DFT results

[PBE0-D4//rev-vdW-DF2] gaseous Al2(C6H14NO)2(Me)4 in the saturated vapor over solid Al2(C6H14NO)2(Me)4 (C6H14NO has SMILES CC(C)N([O-])C(C)C), molecular solid crystallizing in P-1, primitive cell containing 1 formula unit (remark: the same calculation in rev-vdW-DF2 missed its lab check on differences between like compounds; melting and decomposition are ignored; this method overstates metal-organics' vapor pressures, on average over tenfold; a very soft mode may overstate the entropy and pressure): mole fraction at T(P_vap = 1 Torr) = 1
[r²SCAN-D4//rev-vdW-DF2] gaseous Dy2C20Cl2H20 in the saturated vapor over solid Dy(C5H5)2Cl, chain structure, space group P212121, 4 formula units per primitive cell (remark: the same calculation in rev-vdW-DF2 missed its lab check on differences between like compounds; melting and decomposition are ignored; this method overstates metal-organics' vapor pressures, on average over tenfold; a very soft mode may overstate the entropy and pressure): mole fraction at T(P_vap = 1 Torr) = 1
[r²SCAN+rVV10//rev-vdW-DF2] gaseous GaC9H23N2 in the saturated vapor over solid Ga2(tBu)4(CH5N2)2 (CH5N2 has SMILES C[N-]N), molecular crystal, P21/c, Z = 2 per primitive cell, hypothetical packing taken from the Al analogue, ordered model of a disordered structure (remark: the same calculation in rev-vdW-DF2 missed its lab check on differences between like compounds; melting and decomposition are ignored): mole fraction at T(P_vap = 1 Torr) = 0.0038
[r²SCAN+rVV10//rev-vdW-DF2] gaseous NbC13H31O5 in the saturated vapor over solid Nb2(OiPr)8(OMe)2, hypothetical P-1 molecular crystal with the packing of its Ta counterpart, primitive cell with Z = 1 (remark: the same calculation in rev-vdW-DF2 missed its lab check on differences between like compounds; melting and decomposition are ignored; a very soft mode may overstate the entropy and pressure): mole fraction at T(P_vap = 1 Torr) = 0.98
[r²SCAN+rVV10//rev-vdW-DF2] gaseous ZrC14H28O5 in the saturated vapor over solid Zr2(acac)2(OiPr)6, molecular solid crystallizing in P-1, primitive cell containing 1 formula unit (remark: the same calculation in rev-vdW-DF2 missed its lab check on differences between like compounds; melting and decomposition are ignored; the volume may be wrong, to judge by measurements): mole fraction at T(P_vap = 1 Torr) = 0.0011
[rev-vdW-DF2] gaseous Hf2(C6H15NSi)2(NMe2)4 in the saturated vapor over solid Hf2(C6H15NSi)2(NMe2)4 (C6H15NSi has SMILES CC[Si]([N-2])(CC)CC), molecular crystal, sp. gr. P21/c, Z(primitive) = 2, assumed isotypic with the Ti analogue (remark: this method missed its lab check on differences between like compounds; melting and decomposition are ignored; this method overstates metal-organics' vapor pressures, on average over tenfold; this functional's sublimation energies depend on the pseudopotentials): mole fraction at T(P_vap = 1 Torr) = 1
[PBE0-D4//rev-vdW-DF2] gaseous In2(C4H7O3)2(Me)4 in the saturated vapor over solid In2(C4H7O3)2(Me)4 (C4H7O3 has SMILES COC(=O)C(C)[O-]), molecular crystal, space group P21 (remark: the same calculation in rev-vdW-DF2 missed its lab check on differences between like compounds; melting and decomposition are ignored; this method overstates metal-organics' vapor pressures, on average over tenfold): mole fraction at T(P_vap = 1 Torr) = 1